Calculated properties

In3Ir2Sr3 (space group Cmcm, No. 63) was studied in DFT-r2SCAN, where its ⟨q_Bader⟩(Sr) equals 1.33 e, its ⟨q_Bader⟩(Ir) equals -1.66 e and its ⟨q_Bader⟩(In) equals -0.22 e.
Al4NiPd3 (space group P4/mmm, No. 123) was studied in DFT-r2SCAN, where its ⟨q_Bader⟩(Ni) equals -1.76 e, its ⟨q_Bader⟩(Pd) equals -1.81 e and its ⟨q_Bader⟩(Al) equals 1.80 e.
Ge2NiY (space group Cmcm, No. 63) was studied in DFT-r2SCAN, where its ⟨q_Bader⟩(Y) equals 1.71 e, its ⟨q_Bader⟩(Ni) equals -0.59 e and its ⟨q_Bader⟩(Ge) equals -0.56 e.
Within r2SCAN+rVV10, AsPSe3 (space group Ima2, No. 46) is found to have a ⟨q_Bader⟩(As) of 0.58 e, a ⟨q_Bader⟩(P) of 0.37 e and a ⟨q_Bader⟩(Se) of -0.32 e.
Within DFT-r2SCAN, BaCa3Cu (space group Pm-3m) is found to have a ⟨q_Bader⟩(Ba) of 0.58 e, a ⟨q_Bader⟩(Ca) of 0.99 e and a ⟨q_Bader⟩(Cu) of -3.54 e.
Within r2SCAN+rVV10, Na4LiBi5 (space group P4/mmm) is found to have a ⟨q_Bader⟩(Na) of 0.81 e, a ⟨q_Bader⟩(Li) of 0.88 e and a ⟨q_Bader⟩(Bi) of -0.82 e.
ZrNbP (space group Pnma) was studied in DFT-r2SCAN, where its ⟨q_Bader⟩(Zr) equals 1.34 e, its ⟨q_Bader⟩(Nb) equals 0.44 e and its ⟨q_Bader⟩(P) equals -1.78 e.
Rb3K2AgBr6 (space group C2/m) was studied in r2SCAN+rVV10, where its ⟨q_Bader⟩(Rb) equals 0.83 e, its ⟨q_Bader⟩(K) equals 0.83 e, its ⟨q_Bader⟩(Ag) equals 0.55 e and its ⟨q_Bader⟩(Br) equals -0.78 e.
Within r2SCAN+rVV10, γ-caesium lead triiodide is found to have a ⟨q_Bader⟩(Cs) of 0.83 e, a ⟨q_Bader⟩(Pb) of 1.01 e and a ⟨q_Bader⟩(I) of -0.62 e.
Within DFT-r2SCAN, CaLaAlO4 (space group I4mm) is found to have a ⟨q_Bader⟩(Ca) of 1.58 e, a ⟨q_Bader⟩(La) of 2.11 e, a ⟨q_Bader⟩(Al) of 2.58 e and a ⟨q_Bader⟩(O) of -1.57 e.
Within DFT-r2SCAN, Cl12NiSc7 (space group R-3, No. 148) is found to have a ⟨q_Bader⟩(Ni) of -2.57 e, a ⟨q_Bader⟩(Sc) of 1.69 e and a ⟨q_Bader⟩(Cl) of -0.77 e.
Within DFT-r2SCAN, Ga4Ir3PdY2 (space group P-4m2, No. 115) is found to have a ⟨q_Bader⟩(Y) of 1.86 e, a ⟨q_Bader⟩(Ir) of -1.53 e, a ⟨q_Bader⟩(Pd) of -0.66 e and a ⟨q_Bader⟩(Ga) of 0.38 e.
Within DFT-r2SCAN, CrPt2Rh9 (space group P4/mmm, No. 123) is found to have a ⟨q_Bader⟩(Cr) of 1.03 e, a ⟨q_Bader⟩(Rh) of -0.04 e and a ⟨q_Bader⟩(Pt) of -0.32 e.
Within DFT-r2SCAN, full-Heusler Ni2HfSn (space group Fm-3m) is found to have a ⟨q_Bader⟩(Ni) of -0.72 e, a ⟨q_Bader⟩(Hf) of 1.53 e and a ⟨q_Bader⟩(Sn) of -0.09 e.
Within DFT-r2SCAN, ordered TiIn0.2Al0.8 (space group P4/mmm, No. 123) is found to have a ⟨q_Bader⟩(Ti) of 0.77 e, a ⟨q_Bader⟩(In) of -0.78 e and a ⟨q_Bader⟩(Al) of -0.77 e.
Bi2ClIrSe4 (space group C2/m, No. 12) was studied in r2SCAN+rVV10, where its ⟨q_Bader⟩(Bi) equals 1.19 e, its ⟨q_Bader⟩(Ir) equals 0.28 e, its ⟨q_Bader⟩(Se) equals -0.49 e and its ⟨q_Bader⟩(Cl) equals -0.71 e.
La2MgRh4Ge3 (space group P-4m2) was studied in DFT-r2SCAN, where its ⟨q_Bader⟩(La) equals 1.57 e, its ⟨q_Bader⟩(Mg) equals 1.53 e, its ⟨q_Bader⟩(Rh) equals -1.05 e and its ⟨q_Bader⟩(Ge) equals -0.16 e.
Within DFT-r2SCAN, In2IrSr (space group Cmcm, No. 63) is found to have a ⟨q_Bader⟩(Sr) of 1.36 e, a ⟨q_Bader⟩(Ir) of -1.54 e and a ⟨q_Bader⟩(In) of 0.09 e.
Within r2SCAN+rVV10, C12H12MnN10O2S2 (space group P21/c, No. 14) is found to have a ⟨q_Bader⟩(Mn) of 1.58 e, a ⟨q_Bader⟩(C) of 0.71 e, a ⟨q_Bader⟩(O) of -1.26 e, a ⟨q_Bader⟩(N) of -1.15 e, a ⟨q_Bader⟩(H) of 0.30 e and a ⟨q_Bader⟩(S) of 0.16 e.
(NH4)2Fe(C2O4)Cl3·2H2O (space group P21/m) was studied in r2SCAN+U+rVV10, where its ⟨q_Bader⟩(N) equals -1.18 e, its ⟨q_Bader⟩(H) equals 0.54 e, its ⟨q_Bader⟩(Fe) equals 1.84 e, its ⟨q_Bader⟩(C) equals 1.74 e, its ⟨q_Bader⟩(O) equals -1.25 e and its ⟨q_Bader⟩(Cl) equals -0.67 e.
Within DFT-r2SCAN, Ga2O4Sn (space group Ama2, No. 40) is found to have a ⟨q_Bader⟩(Ga) of 1.94 e, a ⟨q_Bader⟩(Sn) of 1.45 e and a ⟨q_Bader⟩(O) of -1.33 e.
Rb3Mn2F7 (space group I4/mmm) was studied in r2SCAN+U, where its ⟨q_Bader⟩(Rb) equals 0.90 e, its ⟨q_Bader⟩(Mn) equals 1.64 e and its ⟨q_Bader⟩(F) equals -0.85 e.
Within r2SCAN+rVV10, KYTeSe (space group R3m) is found to have a ⟨q_Bader⟩(K) of 0.79 e, a ⟨q_Bader⟩(Y) of 1.93 e, a ⟨q_Bader⟩(Te) of -1.32 e and a ⟨q_Bader⟩(Se) of -1.41 e.
NbNiS2 (space group P21/c) was studied in r2SCAN+rVV10, where its ⟨q_Bader⟩(Ni) equals 0.21 e, its ⟨q_Bader⟩(Nb) equals 1.52 e and its ⟨q_Bader⟩(S) equals -0.86 e.
Within r2SCAN+rVV10, zirconium tungstomolybdate (space group P3m1, No. 156) is found to have a ⟨q_Bader⟩(Zr) of 2.80 e, a ⟨q_Bader⟩(W) of 2.99 e, a ⟨q_Bader⟩(Mo) of 2.77 e and a ⟨q_Bader⟩(O) of -1.07 e.
Within DFT-r2SCAN, Co3Si (space group Pmmn, No. 59) is found to have a ⟨q_Bader⟩(Co) of -0.06 e and a ⟨q_Bader⟩(Si) of 0.17 e.
CoZn5Zr6 (space group Immm, No. 71) was studied in DFT-r2SCAN, where its ⟨q_Bader⟩(Zr) equals 1.14 e, its ⟨q_Bader⟩(Co) equals -1.27 e and its ⟨q_Bader⟩(Zn) equals -1.11 e.
Within r2SCAN+U, potassium manganese trichloride (space group P4/mbm, No. 127) is found to have a ⟨q_Bader⟩(K) of 0.89 e, a ⟨q_Bader⟩(Mn) of 1.47 e and a ⟨q_Bader⟩(Cl) of -0.79 e.
Within DFT-r2SCAN, Hf3In3Zr2 (space group Pmmm, No. 47) is found to have a ⟨q_Bader⟩(Hf) of 0.49 e, a ⟨q_Bader⟩(Zr) of 0.74 e and a ⟨q_Bader⟩(In) of -0.98 e.
Within DFT-r2SCAN, cubic Cu5Lu is found to have a ⟨q_Bader⟩(Lu) of 1.61 e and a ⟨q_Bader⟩(Cu) of -0.32 e.
Al2La3 (space group Immm, No. 71) was studied in DFT-r2SCAN, where its ⟨q_Bader⟩(La) equals 0.89 e and its ⟨q_Bader⟩(Al) equals -1.33 e.
Within r2SCAN+rVV10, Fr2RbTaTe4 (space group I-42m, No. 121) is found to have a ⟨q_Bader⟩(Fr) of 0.77 e, a ⟨q_Bader⟩(Rb) of 0.80 e, a ⟨q_Bader⟩(Ta) of 1.48 e and a ⟨q_Bader⟩(Te) of -0.96 e.